1. hydroxylated (101) surface of α-cristobalite SiO2, 4.9 OH nm⁻², all single silanols, reaction O-GaMe2* + H2O → O-GaMe(OH)* + CH4 (co-reactant's ligand exchange; following O-H* + GaMe3 → O-GaMe2* + CH4; the grafted Ga is bonded to one O and one OH of the surface), 1.63 nm² cell: transition-state theory on ωB97M-V//r2SCAN+rVV10 with a CCSD(T) cluster correction (remark: r2SCAN+rVV10 missed its lab check on barriers) log10 of the rate of crossing the barrier in s⁻¹ (from the gas at 1 Torr, per free site, 200 °C) -4.6, log10 of the rate of crossing the barrier in s⁻¹ (from the gas at 1 Torr, per free site, 300 °C) -3.6, log10 of the rate of crossing the barrier in s⁻¹ (from the gas at 1 Torr, per free site, 400 °C) -2.9, log10 of the rate constant of crossing the barrier in s⁻¹ (from the adsorbed state, 100 °C) -6.3, log10 of the rate constant of crossing the barrier in s⁻¹ (from the adsorbed state, 200 °C) -2.5, log10 of the rate constant of crossing the barrier in s⁻¹ (from the adsorbed state, 300 °C) -0.1
2. F-terminated Si(111) (one F per surface Si atom), etch step (*Si)3SiF + NH3(g) → (*Si)3Si(NH2) + HF(g) (NH3 replacing F), 1.15 nm² cell: transition-state theory on r2SCAN+rVV10 (remark: this method missed its lab check on barriers; the products lie above the transition state) log10 of the rate of crossing the barrier in s⁻¹ (from the gas at 1 Torr, per free site, 25 °C) -0.9, log10 of the rate of crossing the barrier in s⁻¹ (from the gas at 1 Torr, per free site, 250 °C) 0.1, log10 of the rate of crossing the barrier in s⁻¹ (from the gas at 1 Torr, per free site, 600 °C) 0.7, log10 of the rate constant of crossing the barrier in s⁻¹ (from the adsorbed state, 25 °C) 5.1, log10 of the rate constant of crossing the barrier in s⁻¹ (from the adsorbed state, 250 °C) 8.2, log10 of the rate constant of crossing the barrier in s⁻¹ (from the adsorbed state, 600 °C) 9.9
3. H-terminated Si0.5Ge0.5(100)-(2×1) with one H per dimer atom, reaction Si-H* + ZrCl4 → Si-ZrCl3* + HCl (ligand exchange on a hydrogen-ended surface), 1.22 nm² cell: transition-state theory on rev-vdW-DF2//r2SCAN+rVV10 (remark: not checked against measurements; one random arrangement of the alloy; the products lie above the transition state) log10 of the rate of crossing the barrier in s⁻¹ (from the gas at 1 Torr, per free site, 100 °C) -13.5, log10 of the rate of crossing the barrier in s⁻¹ (from the gas at 1 Torr, per free site, 200 °C) -10.3, log10 of the rate of crossing the barrier in s⁻¹ (from the gas at 1 Torr, per free site, 300 °C) -8.1, log10 of the rate of crossing the barrier in s⁻¹ (from the gas at 1 Torr, per free site, 400 °C) -6.5, log10 of the rate constant of crossing the barrier in s⁻¹ (from the adsorbed state, 100 °C) -7.4, log10 of the rate constant of crossing the barrier in s⁻¹ (from the adsorbed state, 200 °C) -3.0